{"compound": "amorphous AlN network", "system": "one Ne atom, at one cell's bottleneck, in a ring of 4 Al and 4 N atoms, centred 1.85 Å from the nearest atom of the undisturbed glass, closest contact Ne to Al 1.99 Å, at the transition state", "method": "r2SCAN+rVV10", "remark": "a learned potential made the glass; bonds of the glass change", "highest harmonic frequency of the guest (host atoms fixed) [cm-1]": 530, "harmonic vibrational frequency of the guest's 2nd highest mode with the glass atoms frozen [cm-1]": 410}
{"compound": "porous organosilicate glass (SiCOH) with two methyl groups to three Si (modelled as Si27C18O45H54)", "system": "one CO molecule, at one cell's bottleneck, centred 2.93 Å from the nearest atom of the undisturbed glass, closest contact C to H 2.85 Å, at the transition state", "method": "r2SCAN+rVV10", "remark": "the glass is a bond-switching model; what the saddle joins is unconfirmed; a lower path may be missing; the top is approximate, as no saddle converged", "highest harmonic frequency of the guest (host atoms fixed) [cm-1]": 2190, "harmonic vibrational frequency of the guest's 2nd highest mode with the glass atoms frozen [cm-1]": 90, "ω_harm of the guest (3rd highest mode, fixed host) [cm-1]": 70, "4th largest harmonic wavenumber of the guest species with the host immobilized [cm-1]": 30}
{"compound": "organosilicate glass (SiCOH) with one methyl group to each Si (modelled as Si22C22O33H66)", "system": "one HCl molecule, at one cell's bottleneck, centred 1.46 Å from the nearest atom of the undisturbed glass, closest contact H to H 2.29 Å, at the transition state", "method": "r2SCAN+rVV10", "remark": "the glass is a bond-switching model; the top is approximate, as no saddle converged", "highest harmonic frequency of the guest (host atoms fixed) [cm-1]": 2900, "harmonic vibrational frequency of the guest's 2nd highest mode with the glass atoms frozen [cm-1]": 330, "ω_harm of the guest (3rd highest mode, fixed host) [cm-1]": 190, "4th largest harmonic wavenumber of the guest species with the host immobilized [cm-1]": 120, "5th largest harmonic wavenumber of the guest species with the host immobilized [cm-1]": 80}
{"compound": "amorphous SiO2 of ordinary density, built by bond switching", "system": "one H2 molecule, at one cell's bottleneck, in a ring of 9 Si and 9 O atoms, centred 2.13 Å from the nearest atom of the undisturbed glass, closest contact H to O 2.24 Å, at the transition state", "method": "r2SCAN+rVV10", "remark": "the glass is a bond-switching model", "highest harmonic frequency of the guest (host atoms fixed) [cm-1]": 4470, "harmonic vibrational frequency of the guest's 2nd highest mode with the glass atoms frozen [cm-1]": 740, "ω_harm of the guest (3rd highest mode, fixed host) [cm-1]": 400, "4th largest harmonic wavenumber of the guest species with the host immobilized [cm-1]": 310, "5th largest harmonic wavenumber of the guest species with the host immobilized [cm-1]": 190}
{"compound": "amorphous Ga2O3", "system": "one H2O molecule, at one cell's lowest site, centred 2.24 Å from the nearest atom of the undisturbed glass, closest contact H to O 1.45 Å, at rest", "method": "r2SCAN+rVV10", "remark": "a learned potential made the glass; bonds of the glass change; for the intact gas, which may also react with the glass; a lower site may be missing", "highest harmonic frequency of the guest (host atoms fixed) [cm-1]": 2780, "harmonic vibrational frequency of the guest's 2nd highest mode with the glass atoms frozen [cm-1]": 2650, "ω_harm of the guest (3rd highest mode, fixed host) [cm-1]": 1600, "4th largest harmonic wavenumber of the guest species with the host immobilized [cm-1]": 1150, "5th largest harmonic wavenumber of the guest species with the host immobilized [cm-1]": 960, "6th largest harmonic wavenumber of the guest species with the host immobilized [cm-1]": 880}
{"compound": "amorphous Al2O3 network", "system": "one H2O molecule, at one cell's lowest site, centred 1.75 Å from the nearest atom of the undisturbed glass, closest contact H to O 1.36 Å, at rest", "method": "r2SCAN+rVV10", "remark": "a learned potential made the glass; bonds of the glass change; for the intact gas, which may also react with the glass", "7th largest harmonic wavenumber of the guest species with the host immobilized [cm-1]": 670, "8th largest harmonic wavenumber of the guest species with the host immobilized [cm-1]": 450, "9th largest harmonic wavenumber of the guest species with the host immobilized [cm-1]": 350}
{"compound": "Si40O40N18C10H14 model of amorphous SiOCN with 11 at.% hydrogen", "system": "one CO2 molecule, at one cell's lowest site, centred 3.1 Å from the nearest atom of the undisturbed glass, closest contact O to H 2.70 Å, at rest", "method": "r2SCAN+rVV10", "remark": "the glass is a bond-switching model; for the intact gas, which may also react with the glass", "7th largest harmonic wavenumber of the guest species with the host immobilized [cm-1]": 60, "8th largest harmonic wavenumber of the guest species with the host immobilized [cm-1]": 50, "9th largest harmonic wavenumber of the guest species with the host immobilized [cm-1]": 40}
{"compound": "C96H54 model of a-C:H at 36 at% H", "system": "one CH4 molecule, at one cell's bottleneck, centred 1.8 Å from the nearest atom of the undisturbed glass, closest contact H to H 1.66 Å, at the transition state", "method": "r2SCAN+rVV10", "remark": "the glass is a bond-switching model; a lower path may be missing", "7th largest harmonic wavenumber of the guest species with the host immobilized [cm-1]": 1380, "8th largest harmonic wavenumber of the guest species with the host immobilized [cm-1]": 1360, "9th largest harmonic wavenumber of the guest species with the host immobilized [cm-1]": 1350, "10th largest harmonic wavenumber of the guest species with the host immobilized [cm-1]": 710, "11th largest harmonic wavenumber of the guest species with the host immobilized [cm-1]": 560, "12th largest harmonic wavenumber of the guest species with the host immobilized [cm-1]": 430}